Computed values

Ca4BiNTe in Cmcm was studied in HSE06 + SOC, where its undoped thermopower at 600 K with ∇T along a equals -299 μV/K, its undoped thermopower at 900 K with ∇T along a equals -190 μV/K, its Seebeck coefficient Sb of the undoped material at 600 K equals 531 μV/K, its Seebeck coefficient Sb of the undoped material at 900 K equals 355 μV/K, its Seebeck coefficient along c at zero doping and T = 600 K equals -111 μV/K and its Seebeck coefficient along c at zero doping and T = 900 K equals -86 μV/K. Hole carriers in Ba2Sr3CaMg2Si4O16 in Pm was studied in HSE06 + SOC, where its Seebeck coefficient S at T = 600 K and doping concentration 1e+18 cm⁻³ equals 818 μV/K, its Seebeck coefficient S at T = 600 K and doping concentration 1e+19 cm⁻³ equals 619 μV/K, its Seebeck coefficient S at T = 600 K and doping concentration 1e+20 cm⁻³ equals 421 μV/K and its Seebeck coefficient S at T = 600 K and doping concentration 1e+21 cm⁻³ equals 226 μV/K.